DFT results

Compound; Space group; Theory; Result
Sc3Zn; Immm; r²SCAN; nearest neighbours (Sc–Zn) 2.83 Å
Y8MnIn3; P6_3mc; r²SCAN; "quadrupole coupling size (In) 73.6 MHz; highest NQR line (In) 12.2 MHz"
Sr2Pd5Sn4; Fmmm; r²SCAN; "absorption of a small sphere in water (400 to 700 nm) 23 μm²/μm³; absorption of a small sphere in water (700 to 1350 nm) 7.7 μm²/μm³"
Nb3Al3C; Fd-3m; r²SCAN; "states at the Fermi level per eV per atom of its element (Nb 4d) 0.70; states at the Fermi level per eV per atom of its element (Al 3p) 0.10; states at the Fermi level per eV per atom of its element (C 2p) 0.13"
CoPdPt; C2/m; r²SCAN; volume 13.9 Å³/atom
PrHo3S6; P21/m; r²SCAN; bulk modulus 79 GPa
LaB2O4Br; P-1; r²SCAN; "electron density of states mass 39 m_e; effective density of conduction states at 300 K 6.2e+21 per cm³; distance to the next conduction band 0.00 eV; hole mass 1.7 m_e; hole density of states mass 5.8 m_e; effective density of valence states at 300 K 3.5e+20 per cm³"
LaMgPtAu; R3m; r²SCAN; "plasma frequency 4.49 eV; rms Fermi velocity 6.42 ×10⁵ m/s; resistivity times mean free path 17.1 ×10⁻¹⁶ Ω m²; lowest plasma frequency 3.44 eV; highest plasma frequency 4.94 eV; resistivity times mean free path along best axis 14.4 ×10⁻¹⁶ Ω m²"
Ca3Cu3Ga; C2/m; r²SCAN; states at the Fermi level 0.59 per eV per atom
Zr2TiSe4; C2/m; r²SCAN; "elastic constant (C11) 128 GPa; elastic constant (C12) 40.7 GPa; elastic constant (C13) 50.0 GPa; elastic constant (C22) 132 GPa; elastic constant (C23) 47.1 GPa; elastic constant (C33) 121 GPa"
Tl2CuCdCl6; I4/m; r2SCAN+U+rVV10; sizes of spin moments (with spin-orbit coupling, Cu) 0.58 μB
K2RhPu3O12; P1; r2SCAN+U; "mean Bader basin volume (K) 21.8 Å³; mean Bader basin volume (Rh) 11.3 Å³; mean Bader basin volume (Pu) 14.1 Å³; mean Bader basin volume (O) 15.6 Å³"